r2SCAN meta-GGA predicts that KV₃O₈ (P2₁/m) has an isochoric specific heat capacity (298 K) of 0.681 J g⁻¹ K⁻¹.

r2SCAN meta-GGA predicts that BeSiAsP (I212121) (remark: signs depend on the cell's orientation) has a piezo coefficient d14 of -2.1 pC/N, a piezo coefficient d25 of -2.2 pC/N and a piezo coefficient d36 of -1.9 pC/N.